Simulation summary

| formula | space group | case | functional | remark | result |
|---|---|---|---|---|---|
| polar orthorhombic (Pca21) Hf0.5Zr0.5O2 | - | (111) film at +3% biaxial strain, one quasi-random Hf16Zr16O64 cell, uniform polarization reversal with oxygen crossing the cation planes, through Pbcm | r²SCAN | not checked against measurements | polarisation switching barrier 189.8 meV per formula unit; ½ΔP on switching, c-axis component 77.0 μC/cm² |
| bare (001)-oriented C54 TiSi$_{2}$ compared to amorphous SiO$_{2}$ having 4.1 OH sites per square nanometer | - | initial uptake of (ethylcyclopentadienyl)(pyrrolyl)ruthenium with no inhibitor, under 10 Pa of precursor | transition-state theory on r2SCAN+rVV10 (no better than guessing on published processes) | this method missed its lab check on sticking probabilities; first steps on ideal surfaces, not a film's selectivity; one patch of a glass that a learned potential made; the limits are for a further step that takes 1 s or no time; the slab has a lower form; this approach missed its lab check on selectivity; uptake on SiO2 is rough; uptake on TiSi2(001) may be too high | log₁₀ of uptake rate on TiSi$_{2}$(001) over SiO$_{2}$ (lower limit, 150 °C) 0.0; upper limit of log10 of the uptake rate on TiSi$_{2}$(001) over that on SiO$_{2}$ at 150 °C 7.1 |
| (2×1) Si(100) with Br on every dimer atom, one each | - | etch step (*Si)2(*SiBr)SiBr + Br2(g) → (*Si)(*SiBr)SiBr2 + *SiBr (Br2 breaking the Si-Si back bond), simulation cell with a 1.18 nm² cross-section parallel to the surface | transition-state theory on RPBE//r2SCAN+rVV10 | r2SCAN+rVV10 missed its lab check on barriers; a lower path may exist | log10 of the rate per vacant site in s⁻¹ for barrier crossing from the gas phase, 1 Torr and 25 °C -52.7; log10 of the rate per vacant site in s⁻¹ for barrier crossing from the gas phase, 1 Torr and 250 °C -29.2; log10 of the rate per vacant site in s⁻¹ for barrier crossing from the gas phase, 1 Torr and 600 °C -16.5 |
| amorphous In-Ga oxide (In:Ga = 2:1) | - | In atom (with a share of the trapped electrons; neighbours O at 2.19, 2.30, 2.31, 2.38 and 2.53 Å; nearest metal In at 3.03 Å; 1.86 Å from the defect) at an O vacancy (charge 0; the missing O was bonded to 4 In; nearest metals In at 1.9 Å, In at 2.1 Å, In at 2.2 Å, In at 2.6 Å and In at 3.6 Å) | HSE06 ΔSCF on r2SCAN geometries | not checked against measurements; a learned potential made the glass; it may ionize in a larger cell | In 3d core-level binding energy shift relative to the In average in the defect-free film -0.53 eV |
| the aqueous cleavage of the Si-Si bond of SiF-Si at a corner of a ten-atom cage cut from silicon and capped with H, as on a (111) face (a cluster model of silicon) by HF2⁻ | - | 3 further explicit waters, etchant at 1 mol/L, associative path | r2SCAN-D4/SMD//B3LYP-D4 | this method missed its lab check | Gibbs energy of activation at 25 °C taken as the largest increase from the reactants or any preceding minimum 80.7 kJ mol⁻¹; decadic logarithm of the Eyring–Polanyi rate per bond in s⁻¹ at 25 °C with etchant at 1 mol dm⁻³ -1.4 |
| Al$_{3}$Hf$_{4}$ | P6/mmm | r2SCAN-relaxed structure | LAK + Boltzmann transport with a constant mean free path | the same calculation in r2SCAN missed its lab check; the mean Hall coefficient's sign depends on the scattering that is assumed; so anisotropic that a polycrystal's value can lie far from the mean | ordinary low-field Hall coefficient R$_{H}$ for B ∥ a at 295 K (negative for electrons) 6.07 ×10⁻¹⁰ m³/C; 295 K low-field ordinary Hall coefficient (B along c, electrons negative, holes positive) -28.8 ×10⁻¹⁰ m³/C; 295 K ordinary Hall coeff. (low field, avg. over directions, − for electrons, + for holes) -5.56 ×10⁻¹⁰ m³/C |
| rutile TiO2 with 1 Ca for Ti and 1 O vacancy in 12 formula units | - | lowest arrangement found, stress-free, space group P1, the ideal rutile cell's axes a ≤ b, single domain at 0 K and fixed strain | PBEsol | the same calculation in r2SCAN+rVV10 missed its lab check; the rutile cell is partly reconstructed; the rutile cell can't hold a distortion that may lower it; functionals disagree on whether it's polar; seems to include a switch that may be irreversible; the cell is polar, so this may be a frozen ferroelectric's response; undoped rutile TiO2 comes out much too soft | dielectric constant along c between fields of ±1 MV/cm 235; P$_{ind}$ (1 MV/cm, c axis, stiffer polarity) 10.78 μC/cm²; U$_{stored}$ (1 MV/cm, E ∥ c, stiffer polarity) 4.70 J/cm³; polarization change ΔP from 0 to 1 MV/cm along the softer of the ±c directions 30.58 μC/cm²; volumetric energy density stored on charging to 1 MV/cm along c with the softer bias polarity 12.69 J/cm³ |
| reaction Ni(dmap)* → Ni(CH3N(CH3)CH2C(CH3)O)* + H* on Ni-terminated δ-Ni2Si(100) (axes b < a < c) | - | dmap: 1-dimethylamino-2-propoxide | RPBE//rev-vdW-DF2 | this method puts whole depositions too far uphill | energy change of the surface reaction, each species adsorbed on its own 0.46 eV |
| β-Si$_{3}$N$_{4}$ | - | Ir on the Si site ($\mathrm{Ir_{Si}}$), overall spin moment 1 μB when the defect charge is -2, 0 μB when it is -3, metastable arrangement when it is -2 | HISS | the spin is unsure; one vibration describes it poorly; such barriers missed their lab check, and real ones can be far lower | classical electron capture barrier at charge -2 from the configuration coordinate diagram 0.33 eV; Marcus barrier for electron capture in charge state -2 0.02 eV |
| OH-covered wurtzite CoO(0001) (5.7 bridging OH/nm²) as a model for the native oxide on Co | - | reaction [C2H3O2]* + MoCl5 → Cl* + [C2H3O2]MoCl4* at a full inhibitor layer of acetic acid (bound by AcOH + OH* → C2H3O2* + H2O; 5.7 per nm²), less one molecule per cell,, 1.40 nm² slab cell, gas phase at 10 Pa | transition-state theory on optB88-vdW//r2SCAN+rVV10 | not checked against measurements; from a constrained structure, not a true saddle; its electronic state is in doubt; this method nearly closes the oxide's gap; with estimated vibrations | log10 k$_{fwd}$ (k$_{fwd}$ in s⁻¹, adsorbed reactant) at 400 °C 6.5 |
| loss of one Pt atom from Pt(PF$_{3}$) to give PF$_{3}$ in the gas phase | - | - | CCSD(T)//ωB97X-D3(BJ) | not checked against measurements; includes a large, rough spin-orbit shift; a ground state's spin is unsure | bond dissociation energy (BDE) at 0 K 3.02 eV |
| Ni_ad on free-standing ML 2H-MoSe$_{2}$ | - | - | r2SCAN+rVV10 | not checked against measurements | formation energy of the neutral defect relative to bulk fcc Ni 2.00 eV |